| crystal | space group | case | theory | remark | result | experiment |
|---|---|---|---|---|---|---|
| (100)-oriented Sc₄RuCo surface | I422 | film 9.4 angstroms in thickness | DFT-PBEsol | - | work function Φ 2.62 eV | - |
| CoNi₂ | Immm | neutral Ni-on-Co antisite, supercell size: 27 atoms | PBEsol+DMFT | - | maximum dynamically screened moment of a d shell in the paramagnetic state 1.241 μB; largest instantaneous d-shell magnetic moment 1.740 μB | - |
| TiFe4In | F-43m | neutral Ti-on-In antisite, 24-atom cell, from the pure elements | r²SCAN+rVV10 | doubtful: it includes the strain energy of another functional's geometry | E_form -0.88 eV | - |
| BaFe2Al9 | P6/mmm | neutral Fe vacancy, 24-atom cell | revTPSS | - | N(E) within ~0.4 eV of E_F 0.424 states/eV per atom | - |
| Nb5IrRh4 | P4/mmm | (101) surface, 11.2 Å film | DFT-r2SCAN | - | work function Φ 4.07 eV | - |
| Y3AuZn2 | P-3m1 | (11-20) surface, 7.5 Å film | DFT-PBEsol | - | work function Φ 3.59 eV | - |
| Ba₃Hf₂O₇ | I4/mmm | vanadium atom occupying a Hf lattice site, 1/4 substitution | PBEsol+SOC | doubtful | net spin magnetization integrated over the cell 0.999 μB | - |
| Co₃Ag₂Cu₃ | Cm | neutral Cu-on-Co antisite (next to 2 Ag, 4 Co and 6 Cu), pure-element reservoirs, 24-atom supercell | MACE-MPA-0 (machine-learned potential) | - | E_form -0.19 eV | - |
| CdSnSb₂ | - | thin film exposing the (110) face, thickness t ≈ 14 Å | DFT-PBEsol | - | E_vac − E_VBM 4.57 eV | - |
| CaY₂As₂ | P4/mbm | - | DFT-PBEsol | - | elastic stiffness constant C33 146.9 GPa; elastic stiffness constant C44 45.75 GPa; ν_H 0.219; longitudinal wave speed c_L in a polycrystal 5.139 km s⁻¹; speed of sound (shear waves, polycrystal) 3.081 km s⁻¹; Θ_D (elastic) 353.9 K | - |
| (100)-oriented Al₂S₃ surface | C2/m | film 14.9 angstroms in thickness | GW (G0W0 from r²SCAN) | - | calculated direct band gap 3.554 eV | bulk Al2S3 (α, P61): band gap = 4.1 eV (300 K) |
| Ag₂HgSnSSe₃ | Cm | Au atom occupying a Hg lattice site, 1/4 substitution | MS1 | doubtful: it includes the strain energy of another functional's geometry | substitution energy 1.03 eV | - |